- (100) Sr2MnO3Cl surface (space group P4/nmm), film thickness 3.9 Å: DFT (r2SCAN) surface energy σ 0.8 J/m^2